First-principles data

| compound | theory | remark | log10 of the reverse reaction rate per site in s⁻¹ at unit coverages and 300 °C |
|---|---|---|---|
| reaction Rh(cyclo[CH2CH2CHCHCH2CHCHCH])(Cp)* → Rh(Cp)* + cyclo[CH2CH2CHCHCH2CHCHCH]* on Rh(100) | harmonic transition-state theory on rev-vdW-DF2 | this method missed its lab check on barriers; close to its periodic image, so may depend on the cell's size; DFT didn't follow the whole path; an earlier saddle may be higher | 3.1 |
| reaction Mo(CH2CHCH2)Cp(CO)2* + O* → Mo(cyclo[CCHCHCHCH])(CH2CHCH2)(CO)2* + OH* on Mo(110) | harmonic transition-state theory on optB88-vdW//rev-vdW-DF2 | the same calculation in rev-vdW-DF2 missed its lab check on barriers; an adsorbate's ring lies on the surface, and has nearly left its metal | 1.1 |